First-principles data

Compound, Symmetry, Theory, Calculated optical gap by G0W0 and the Bethe-Salpeter equation [eV], Energy of the lowest direct exciton by G0W0 and the Bethe-Salpeter equation [eV], Calculated binding energy of the exciton that the optical gap counts [eV]
NaScGeS4, #62, G0W0 with the Bethe-Salpeter equation (from r2SCAN), 2.98, 2.98, 0.46